Within DFT-r2SCAN, a (001) film of NbIr (about 10 Å thick) (remark: doubtful) is found to have an electronic density of states near the Fermi level (within about 0.2 eV) of 0.606 states/eV per atom.

Within DFT-PBEsol, a CoCu3Al4(110) slab [P4/mmm] (t_film = 10.3 Å) is found to have an electronic density of states near the Fermi level (within about 0.2 eV) of 0.368 states/eV per atom, an electron spin polarization in an energy window around E_F of -2.61 % and a max. atomic spin moment m_s of 0.074 μB.

Within r²SCAN+D3(BJ)-ATM, a Mg2PdSn2(001) slab [I4_1/amd] (t_film = 9.8 Å) (remark: doubtful) is found to have an electronic density of states near the Fermi level (within about 0.2 eV) of 0.409 states/eV per atom.

A film, in (10-10) orientation, of Ta2Co3Sn (~13 Å thick, indexed on the ordered crystal's axes) was studied in DFT-PBEsol, where its electronic density of states near the Fermi level (within about 0.2 eV) equals 1.287 states/eV per atom.

Rh3BSn [I4/mcm] was studied in r²SCAN-L, where its electronic density of states near the Fermi level (within about 0.2 eV) equals 0.387 states/eV per atom.

Within HISS, BaZn2 [Imma] is found to have an electronic density of states near the Fermi level (within about 0.2 eV) of 0.480 states/eV per atom.

a Ti4GaC2S(11-20) slab [P-6m2] (t_film = 4.7 Å) was studied in r²SCAN+D3(BJ)-ATM, where its electronic density of states near the Fermi level (within about 0.2 eV) equals 0.626 states/eV per atom.

Within DFT-PBEsol, Cu5In [P-62m] is found to have an electronic density of states near the Fermi level (within about 0.2 eV) of 0.299 states/eV per atom.

Within DFT-HSE06, a La2Fe2Al2C(010) slab [C2/m] (t_film = 6.3 Å) is found to have an electronic density of states near the Fermi level (within about 0.2 eV) of 0.594 states/eV per atom.

Within vdW-DF3-opt2, a film, in (100) orientation, of BaCaZn (~14 Å thick, indexed on the ordered crystal's axes, outermost Ca replaced by Cd) is found to have an electronic density of states near the Fermi level (within about 0.2 eV) of 1.009 states/eV per atom.

a Fe4Pt5Ni(110) slab [P4/mmm] (t_film = 7.6 Å) was studied in HISS, where its electronic density of states near the Fermi level (within about 0.2 eV) equals 0.283 states/eV per atom and its electron spin polarization in an energy window around E_F equals -23.16 %.

a NbIrIn(10-10) slab [P-62m] (t_film = 6.7 Å) was studied in DFT (LDA), where its electronic density of states near the Fermi level (within about 0.2 eV) equals 0.878 states/eV per atom.

Within DFT (LDA), a MgNi2In4(10-11) slab [R-3m] (t_film = 11.1 Å) is found to have an electronic density of states near the Fermi level (within about 0.2 eV) of 0.557 states/eV per atom.

A film, in (010) orientation, of PtPd4Bi (~8 Å thick, indexed on the ordered crystal's axes, outermost Pd replaced by Ni) was studied in DFT-HSE06, where its electronic density of states near the Fermi level (within about 0.2 eV) equals 0.350 states/eV per atom, its electron spin polarization in an energy window around E_F equals 1.60 % and its max. atomic spin moment m_s equals 0.971 μB.

The (10-11) surface of Pd3Te4 [R-3m] (10.5 Å film) was studied in v2-sregTM, where its electronic density of states near the Fermi level (within about 0.2 eV) equals 0.585 states/eV per atom.

Within DFT-PBEsol, a MoRh4Pt4(100) slab [I4/mmm] (t_film = 16.3 Å) is found to have an electronic density of states near the Fermi level (within about 0.2 eV) of 1.175 states/eV per atom.

A film, in (110) orientation, of Hf2ZnIn (approximately 8 Å thick, with Ga on the outermost In sites) was studied in DFT-r2SCAN, where its electronic density of states near the Fermi level (within about 0.2 eV) equals 0.887 states/eV per atom.

Within HSEsol, PdZrMoSe6 [Cm] is found to have an electronic density of states near the Fermi level (within about 0.2 eV) of 0.160 states/eV per atom.

PtAu3 [I4/mmm] was studied in BEEF-vdW, where its electronic density of states near the Fermi level (within about 0.2 eV) equals 0.249 states/eV per atom.

a Co4ZnAl5(110) slab [P4/mmm] (t_film = 4.0 Å) was studied in BEEF-vdW, where its electronic density of states near the Fermi level (within about 0.2 eV) equals 0.961 states/eV per atom.

The (110) surface of Co3Pt2Ni4 [C2/m] (9.7 Å film) was studied in DFT-PBEsol, where its electronic density of states near the Fermi level (within about 0.2 eV) equals 1.312 states/eV per atom, its electron spin polarization in an energy window around E_F equals -72.57 % and its max. atomic spin moment m_s equals 2.005 μB.

Within r²SCAN+SOC, a Zr3PtCu2Al3(10-10) slab [P-62m] (t_film = 22.7 Å) is found to have an electronic density of states near the Fermi level (within about 0.2 eV) of 0.528 states/eV per atom.

Within DFT (LDA), the (110) surface of MoNiCu2 [P4mm] (5.5 Å film) (remark: doubtful) is found to have an electronic density of states near the Fermi level (within about 0.2 eV) of 0.993 states/eV per atom.

a Fe2Pt4Pd3(001) slab [C2/m] (t_film = 15.4 Å) was studied in DFT-r2SCAN, where its electronic density of states near the Fermi level (within about 0.2 eV) equals 0.795 states/eV per atom, its electron spin polarization in an energy window around E_F equals -36.00 % and its max. atomic spin moment m_s equals 3.461 μB.

an YGe3(100) slab [Cmcm] (t_film = 4.0 Å) was studied in DFT-r2SCAN (remark: doubtful), where its electronic density of states near the Fermi level (within about 0.2 eV) equals 0.501 states/eV per atom.

a CaAu2AgAl2(11-20) slab [P-3m1] (t_film = 8.9 Å) was studied in DFT-HSE06, where its electronic density of states near the Fermi level (within about 0.2 eV) equals 0.345 states/eV per atom.

a Pt2Te(10-11) slab [P6_3/mmc] (t_film = 12.6 Å) was studied in DFT-HSE06, where its electronic density of states near the Fermi level (within about 0.2 eV) equals 0.342 states/eV per atom.

a La4N2O(11-20) slab [R-3m] (t_film = 3.6 Å) was studied in DFT-r2SCAN, where its electronic density of states near the Fermi level (within about 0.2 eV) equals 1.087 states/eV per atom.

a MnP-type FeAs(001) slab (t_film = 11.8 Å) was studied in DFT-PBEsol (remark: not the ground state), where its electronic density of states near the Fermi level (within about 0.2 eV) equals 1.055 states/eV per atom, its electron spin polarization in an energy window around E_F equals -53.07 % and its max. atomic spin moment m_s equals 1.582 μB.

Within AM05, an YFeSi(100) slab [P4/nmm] (t_film = 6.0 Å) is found to have an electronic density of states near the Fermi level (within about 0.2 eV) of 1.011 states/eV per atom, an electron spin polarization in an energy window around E_F of -27.27 % and a max. atomic spin moment m_s of 1.329 μB.

a RuPtNi2(110) slab [P4/mmm] (t_film = 5.6 Å) was studied in WC (remark: doubtful), where its electronic density of states near the Fermi level (within about 0.2 eV) equals 1.510 states/eV per atom.

Within DFT-PBEsol, a HfRu2Si2(100) slab [I4/mmm] (t_film = 8.1 Å) is found to have an electronic density of states near the Fermi level (within about 0.2 eV) of 0.566 states/eV per atom.